DFT results

Compound & Case & Theory & Remark & Reaction energy without zero-point or thermal corrections [eV] & Gibbs free energy of reaction at 200 °C and 1 bar partial pressure of each gas [eV] & Gibbs free energy of reaction at 300 °C and 1 bar partial pressure of each gas [eV] & Gibbs free energy of reaction at 400 °C and 1 bar partial pressure of each gas [eV] \\
\hline
RuCl₄ (g) + 2 CH₃OH (g) = Ru (s) + 2 HCHO (g) + 4 HCl (g) & - & rev-vdW-DF2 & this method missed its lab check, putting depositions too far uphill & 0.41 & -1.92 & -2.29 & -2.67 \\
the reaction 2 Al(CH3)3(g) + 5 MoO2Br2(g) → Mo(s) + 4 MoOBr2(g) + 2 AlBr(g) + 6 CO(g) + 9 H2(g) & - & optB88-vdW//rev-vdW-DF2 & this method missed its lab check, putting depositions too far uphill & 19.89 & 9.00 & 7.12 & 5.23 \\
reaction Mo((CH3)3CN)2(N(CH3)2)2(g) + Si2H6(g) → MoSi2(s) + 2 CH3C(CH2)CH3(g) + 2 CH3NCH2(g) + 5 H2(g) + N2(g) & - & r2SCAN+rVV10//rev-vdW-DF2 & this method missed its lab check, putting depositions too far uphill & 2.41 & -3.54 & -4.59 & -5.66 \\
reaction Co(acac)2(g) + 2 SiH4(g) → CoSi2(s) + 2 CH2CCHCCH(g) + 3 H2(g) + 4 H2O(g) & acac: acetylacetonate & rev-vdW-DF2 & this method missed its lab check, putting depositions too far uphill & 5.55 & 0.77 & -0.15 & -1.08 \\
reaction RhF6(g) + 3 H2O(g) → Rh(s) + 3/2 O2(g) + 6 HF(g) & - & rev-vdW-DF2 & this method missed its lab check, putting depositions too far uphill & -0.02 & -2.53 & -3.01 & -3.49 \\
reaction Ir(CH2CHCHCH2)Cp(g) + N2H4(g) → Ir(s) + 9/2 C2H2(g) + 3 H2(g) + N2(g) & - & RPBE//rev-vdW-DF2 & this method missed its lab check, putting depositions too far uphill & 7.79 & 2.07 & 1.10 & 0.11 \\
the reaction 13 NiSi(s) + Ni(CO)4(g) → 7 Ni2Si(s) + 2 SiO2(s) + 4 SiC(s) & - & rev-vdW-DF2 & this method missed its lab check, putting depositions too far uphill & -12.35 & -10.61 & -10.28 & -9.92 \\
reaction Ni(iPr-amd)2(g) + 4 SiH2I2(g) → NiSi2(s) + 2 CH3CH(CH3)NC(CH3)NC(CH3)CH3(g) + 2 SiI4(g) + 5 H2(g) & iPr-amd: N,N'-diisopropylacetamidinate & RPBE//rev-vdW-DF2 & this method missed its lab check, putting depositions too far uphill & -0.61 & -3.34 & -3.82 & -4.30 \\